Calculations on Cd3GeS3Te (Amm2) (-3% biaxial strain in the (001) plane) with PET-OMAD-S (machine-learned potential) yield a volume of 24.9 Å³/atom. With LDA, we obtain for CH7N7O4 (Pc) (-3% biaxial strain in the (001) plane, other dimensions held) a calculated smallest direct gap of 1.918 eV.